Calculated properties

formula	system	method	remark	result
dissociation of adsorbed CH<sub>3</sub>CH(CH<sub>3</sub>)OH into adsorbed CH<sub>3</sub>C(CH<sub>3</sub>)OH and H on Ru(0001) with 1.3 preadsorbed ethylbenzene molecules per nm²	1.59 nm² cell, PhEt: ethylbenzene	RPBE//rev-vdW-DF2	the reactant is unbound in this method, so this means little	activation barrier relative to the adsorbed reactant 1.12 eV
the reaction CH3OH* → CH3O* + H* on Ir(111) precovered with 1.9 (EtCp) per nm²	1.61 nm² cell	rev-vdW-DF2	this method missed its lab check on clean surfaces' barriers	activation barrier relative to the adsorbed reactant 0.64 eV; reverse barrier height, E<sub>b</sub>,rev, from products at infinite separation on the surface 0.46 eV
the reaction CH3CH2I* → C2H5* + I* on Rh(111) precovered with 1.9 (MeCp) per nm²	1.57 nm² cell	RPBE//rev-vdW-DF2	the reactant is unbound in this method, so this means little	activation barrier relative to the adsorbed reactant 0.51 eV